First-principles data

vdW-DF-cx gives rhombohedral YCl (R$\bar{3}$m) an electronic density of states near the Fermi level (within about 0.2 eV) of 1.809 states/eV per atom and a ⟨v$_F$⟩ of 0.867 10⁵ m/s.

GGA-PBE gives the (100) surface of WTi5C6 (C2/m) (19.2 Å film) an electronic density of states near the Fermi level (within about 0.2 eV) of 0.253 states/eV per atom.

r²SCAN predicts that trigonal Cu$_2$HfP$_2$ (0001) (P$\bar{3}$m1) (6.1 Å thin film) has an electronic density of states near the Fermi level (within about 0.2 eV) of 0.168 states/eV per atom.

r²SCAN gives orthorhombic W$_2$Ag (0 0 1) (Fmmm) (13.9 Å thin film) an electronic density of states near the Fermi level (within about 0.2 eV) of 0.783 states/eV per atom.

PW91 predicts that fcc Ti (1 1 0) (8.6 Å thin film) has an electronic density of states near the Fermi level (within about 0.2 eV) of 1.505 states/eV per atom.

GGA-PBE predicts that the (110) surface of W (Im-3m) (4.5 Å film) has an electronic density of states near the Fermi level (within about 0.2 eV) of 0.946 states/eV per atom.

r²SCAN gives monoclinic Ni$_2$GeSi (1 0 0) (P2$_1$) (9.2 Å thin film) an electronic density of states near the Fermi level (within about 0.2 eV) of 0.344 states/eV per atom.

DFT-LDA gives monoclinic PdNi (1 0 0) (C2/m) (17.1 Å thin film) an electronic density of states near the Fermi level (within about 0.2 eV) of 1.658 states/eV per atom, a spin polarization near the Fermi level of -77.39 % and a maximum atom-resolved spin moment of 0.847 μB.

r2SCAN+SOC predicts that orthorhombic IrCuAl$_2$ (Cmme) has an electronic density of states near the Fermi level (within about 0.2 eV) of 0.076 states/eV per atom.

DFT-LDA gives the (100) surface of Cu2Sb-type MnAlGe (P4/nmm) (3.8 Å film) an electronic density of states near the Fermi level (within about 0.2 eV) of 0.888 states/eV per atom, a spin polarization near the Fermi level of -51.71 % and a maximum atom-resolved spin moment of 3.386 μB.

DFT-LDA predicts that orthorhombic Nb$_3$CN$_2$ (0 0 1) (Immm) (9.5 Å thin film) has an electronic density of states near the Fermi level (within about 0.2 eV) of 0.476 states/eV per atom.

GGA-PBEsol predicts that orthorhombic TiNiSi$_2$ (1 0 0) (Pmn2$_1$) (5.7 Å thin film) has an electronic density of states near the Fermi level (within about 0.2 eV) of 0.719 states/eV per atom.

GGA-PBE gives monoclinic RuNi$_3$N (0 1 0) (C2/m) (5.9 Å thin film) an electronic density of states near the Fermi level (within about 0.2 eV) of 1.288 states/eV per atom.

GGA-PBE predicts that orthorhombic HfZrN (0 1 0) (Cmmm) (15.4 Å thin film) has an electronic density of states near the Fermi level (within about 0.2 eV) of 0.652 states/eV per atom.

GGA-PBEsol gives trigonal TaNbC (P3m1) an electronic density of states near the Fermi level (within about 0.2 eV) of 0.304 states/eV per atom, a Hill-averaged shear modulus G$_H$ of 125.3 GPa, a modulus of elasticity (Hill average) of 322.9 GPa, a single-crystal elastic constant C11 of 465.8 GPa, a single-crystal elastic constant C12 of 158.8 GPa and a single-crystal elastic constant C13 of 139.3 GPa.

r²SCAN gives the (101) surface of Fe2B (I4/mcm) (8.0 Å film) an electronic density of states near the Fermi level (within about 0.2 eV) of 0.431 states/eV per atom, a spin polarization near the Fermi level of -31.82 % and a maximum atom-resolved spin moment of 2.684 μB.

GGA-PBEsol predicts that the (0001) surface of FeCo2 (P-3m1) (6.1 Å film) has an electronic density of states near the Fermi level (within about 0.2 eV) of 1.174 states/eV per atom, a spin polarization near the Fermi level of -51.20 % and a maximum atom-resolved spin moment of 2.371 μB.

DFT-LDA gives the (111) surface of Cu (Fm-3m) (4.1 Å film) an electronic density of states near the Fermi level (within about 0.2 eV) of 0.351 states/eV per atom.

GGA-PBEsol predicts that Mo2SiGe (P21) has an electronic density of states near the Fermi level (within about 0.2 eV) of 0.674 states/eV per atom.

revPBE+D3(BJ) gives orthorhombic Cu$_2$Zn (0 0 1) (Cmcm) (3.7 Å thin film) (remark: doubtful) an electronic density of states near the Fermi level (within about 0.2 eV) of 0.382 states/eV per atom.

DFT-LDA gives cubic MoAl$_{12}$ (0 0 1) (Im$\bar{3}$) (11.4 Å thin film) an electronic density of states near the Fermi level (within about 0.2 eV) of 0.414 states/eV per atom.

GGA-PBE predicts that orthorhombic PdSi (0 1 0) (5.2 Å thin film) (remark: doubtful) has an electronic density of states near the Fermi level (within about 0.2 eV) of 0.391 states/eV per atom.

BLYP gives the (010) surface of Pd2SiGe (Pmc21) (12.3 Å film) an electronic density of states near the Fermi level (within about 0.2 eV) of 0.412 states/eV per atom.

GGA-PBE predicts that monoclinic TaNbCN (0 1 0) (Cm) (4.5 Å thin film) has an electronic density of states near the Fermi level (within about 0.2 eV) of 0.681 states/eV per atom.